Calculated properties

formula, space group, case, functional, remark, result
Hf6In5, P63/mmc, -, r²SCAN, doubtful: it includes the strain energy of another functional's geometry, formation energy from the elements -0.20 eV per atom
AgScS2, R3m, "(11-20) surface, 3.8 Å film", GGA-PBE, -, theoretical min. direct gap 2.062 eV